DFT results

PBEsol+DMFT gives Mg$_{2}$RuCu (P4/mmm) a largest lasting moment of a d shell in the paramagnet of 0.160 μB, a largest instantaneous moment of a d shell of 1.293 μB and a mass enhancement of the quasiparticles of 1.235.
rVV10 gives C$_{5}$FeO$_{5}$ (C2/c) (at 0.5 GPa) a theoretical smallest direct gap of 3.362 eV.
PBEsol predicts that Zr$_{4}$HfAlN$_{6}$ (C2/m) has an elastic Debye temperature of 529.2 K.
MACE-MPA-0 (machine-learned potential) gives magnesium hafnate (R$\bar{3}$) an energy of formation of -3.3 eV per atom.
PBEsol gives MgPb$_{3}$S$_{3}$Se (R3m) (+1.5% (0001) biaxial strain) a median energy of the optical transitions of 3.099 eV, an energy relative to the unstrained cell of 2.822 meV/atom and a mean in-plane stress, positive in tension of 1.262 GPa.
MACE-MPA-0 (machine-learned potential) predicts that TaMoCo$_{4}$Al$_{2}$ (P4/mmm) (+0.75% (001) biaxial strain) has a volume of 13 Å³ per atom.
HSE03 predicts that sodium hydroxide (R3m) has a theoretical band gap of 5.0 eV.
SCAN gives RaMnTeO$_{6}$ (P312) an elastic constant C33 of 112.6 GPa, an elastic constant C44 of 32.36 GPa, a largest spin moment on one atom of 2.718 μB, a Poisson's ratio (Hill average) of 0.320, a longitudinal speed of sound in a polycrystal of 4.949 km/s and a transverse speed of sound in a polycrystal of 2.545 km/s.
MACE-MPA-0 (machine-learned potential) predicts that Hf$_{2}$Ni$_{12}$Si$_{7}$ (P$\bar{3}$) has a shear modulus (Hill average) of 63.93 GPa, a Young's modulus (Hill average) of 169.5 GPa, an elastic constant C11 of 255.2 GPa, an elastic constant C12 of 120.0 GPa, an elastic constant C13 of 135.2 GPa and an elastic constant C33 of 183.2 GPa.
HSE06 predicts that BaLi$_{4}$Y$_{4}$ (I4/mmm) has a theoretical band gap of 0.0 eV.
SOGGA gives Rb2SiSb2 (Ibam) (-0.5% biaxial strain in the (010) plane) an energy relative to the unstrained cell of 0.290 meV/atom and a mean in-plane stress, positive in tension of -0.229 GPa.
r2SCAN predicts that TaWIrNi$_{5}$ (Amm2) has a lattice constant a of 4.262 Å, a lattice constant b of 5.184 Å, a lattice constant c of 8.950 Å, a density of 14.28 g/cm³ and a mean distance to the nearest neighbour of 2.525 Å.
RPA@r2SCAN predicts that PtWSe$_{4}$ (R$\bar{3}$m) has an energy of formation of -0.3 eV per atom.
rev-vdW-DF2 predicts that C$_{5}$As$_{4}$ (R3c) (at 4 GPa) has a theoretical band gap of 0.0 eV.
r2SCAN predicts that YIrP (P$\bar{6}$m2) has a density of 9.146 g/cm³, a mean distance to the nearest neighbour of 2.574 Å, a lattice constant a of 4.020 Å, a lattice constant c of 4.048 Å and a mean distance from the Ir site to its 3 nearest neighbours of 2.321 Å.
r2SCAN+D3(BJ) gives C$_{14}$H$_{16}$N$_{2}$O$_{6}$ (P$\bar{1}$) (at 4 GPa) (remark: doubtful) a hole mass (harmonic mean over directions) of 2.446 m_e.